Simulation summary

Within binary-encounter-Bethe (BEB) theory on G0W0 levels//ωB97X-D3(BJ), gaseous TiCl2(NMe2) (name: dichloro(dimethylamido)titanium) (remark: not checked against measurements) is found to have a total electron-impact ionization cross section Q_ion(10 eV) of 0.137 Å², a total electron-impact ionization cross section Q_ion(12 eV) of 0.620 Å², a total electron-impact ionization cross section Q_ion(15 eV) of 2.97 Å², a total electron-impact ionization cross section Q_ion(20 eV) of 7.30 Å², a total electron-impact ionization cross section Q_ion(30 eV) of 13.2 Å² and a total electron-impact ionization cross section Q_ion(50 eV) of 17.9 Å².

Within binary-encounter-Bethe (BEB) theory on G0W0 levels//ωB97X-D3(BJ), gaseous Ru(C2Me2)(CO)4 (name: (2-butyne)tetracarbonylruthenium) (remark: not checked against measurements) is found to have a total electron-impact ionization cross section Q_ion(10 eV) of 0.825 Å², a total electron-impact ionization cross section Q_ion(12 eV) of 2.20 Å², a total electron-impact ionization cross section Q_ion(15 eV) of 4.28 Å², a total electron-impact ionization cross section Q_ion(20 eV) of 9.95 Å², a total electron-impact ionization cross section Q_ion(30 eV) of 18.9 Å² and a total electron-impact ionization cross section Q_ion(50 eV) of 26.5 Å².